Compound & Symmetry & Functional & Result \\
\hline
Hf$_{3}$S$_{3}$Se$_{2}$Te & P3m1, No. 156 & rVV10 & elastic stiffness constant C$_{33}$ 42.78 GPa; elastic stiffness constant C$_{44}$ 10.28 GPa; ν (Hill average) 0.241 \\
MgNi$_{2}$In & P6$_{3}$/mmc, No. 194 & GGA-PBEsol & elastic stiffness constant C$_{33}$ 260.6 GPa; elastic stiffness constant C$_{44}$ 32.32 GPa; ν (Hill average) 0.317; longitudinal sound velocity v$_{l}$ (polycrystalline) 4.984 km s⁻¹; aggregate shear-wave velocity V$_{S}$ 2.579 km s⁻¹; θ$_{D}$ from the mean sound velocity 349.7 K \\
NbNi$_{2}$Si$_{3}$ & P-4m2, No. 115 & GGA-PBEsol & elastic stiffness constant C$_{33}$ 271.8 GPa; elastic stiffness constant C$_{44}$ 55.05 GPa; ν (Hill average) 0.324; longitudinal sound velocity v$_{l}$ (polycrystalline) 6.589 km s⁻¹; aggregate shear-wave velocity V$_{S}$ 3.360 km s⁻¹; θ$_{D}$ from the mean sound velocity 464.4 K \\
Ta3NbW4 & P4/mmm & HSE & elastic stiffness constant C$_{33}$ 372.7 GPa; elastic stiffness constant C$_{44}$ 38.25 GPa; ν (Hill average) 0.402; longitudinal sound velocity v$_{l}$ (polycrystalline) 4.413 km s⁻¹; aggregate shear-wave velocity V$_{S}$ 1.784 km s⁻¹; θ$_{D}$ from the mean sound velocity 235.0 K \\
Hf$_{4}$ZnInN$_{2}$ & P-6m2, No. 187 & GGA-PBEsol & elastic stiffness constant C$_{33}$ 246.3 GPa; elastic stiffness constant C$_{44}$ 104.4 GPa; ν (Hill average) 0.242; longitudinal sound velocity v$_{l}$ (polycrystalline) 4.859 km s⁻¹; aggregate shear-wave velocity V$_{S}$ 2.837 km s⁻¹; θ$_{D}$ from the mean sound velocity 373.1 K \\
Ba2SrIn2 & P-3m1 & HSE & elastic stiffness constant C$_{33}$ 34.47 GPa; elastic stiffness constant C$_{44}$ 10.56 GPa; ν (Hill average) 0.306; longitudinal sound velocity v$_{l}$ (polycrystalline) 2.425 km s⁻¹; aggregate shear-wave velocity V$_{S}$ 1.281 km s⁻¹; θ$_{D}$ from the mean sound velocity 121.2 K \\
Al$_{3}$N$_{2}$P & P3m1, No. 156 & HSE & elastic stiffness constant C$_{33}$ 349.2 GPa; elastic stiffness constant C$_{44}$ 63.27 GPa; ν (Hill average) 0.272; Vickers hardness (empirical model) 11.54 GPa; longitudinal sound velocity v$_{l}$ (polycrystalline) 9.130 km s⁻¹; aggregate shear-wave velocity V$_{S}$ 5.109 km s⁻¹ \\
ordered Ga$_{0.6}$In$_{0.4}$Bi & I-4m2, No. 119 & GGA-PBEsol & elastic stiffness constant C$_{33}$ 54.14 GPa; elastic stiffness constant C$_{44}$ 20.92 GPa; ν (Hill average) 0.319; longitudinal sound velocity v$_{l}$ (polycrystalline) 2.899 km s⁻¹; aggregate shear-wave velocity V$_{S}$ 1.495 km s⁻¹; θ$_{D}$ from the mean sound velocity 153.6 K \\
Ti2SSe2Te & P3m1 & rVV10 & elastic stiffness constant C$_{33}$ 43.70 GPa; elastic stiffness constant C$_{44}$ 11.46 GPa; ν (Hill average) 0.260 \\
Ca2LaAlN & P4/mmm & HSE & elastic stiffness constant C$_{33}$ 116.3 GPa; elastic stiffness constant C$_{44}$ 48.59 GPa; ν (Hill average) 0.230; longitudinal sound velocity v$_{l}$ (polycrystalline) 5.565 km s⁻¹; aggregate shear-wave velocity V$_{S}$ 3.295 km s⁻¹; θ$_{D}$ from the mean sound velocity 373.3 K \\
ZrV$_{5}$N$_{6}$ & P-3m1, No. 164 & GGA-PBEsol & elastic stiffness constant C$_{33}$ 490.2 GPa; elastic stiffness constant C$_{44}$ 210.8 GPa; ν (Hill average) 0.288; longitudinal sound velocity v$_{l}$ (polycrystalline) 9.002 km s⁻¹; aggregate shear-wave velocity V$_{S}$ 4.912 km s⁻¹; θ$_{D}$ from the mean sound velocity 784.7 K \\
CaCd7O8 & P3m1 & GGA-PBEsol & elastic stiffness constant C$_{33}$ 88.93 GPa; elastic stiffness constant C$_{44}$ 19.71 GPa; ν (Hill average) 0.422; longitudinal sound velocity v$_{l}$ (polycrystalline) 4.363 km s⁻¹; aggregate shear-wave velocity V$_{S}$ 1.602 km s⁻¹; θ$_{D}$ from the mean sound velocity 214.2 K \\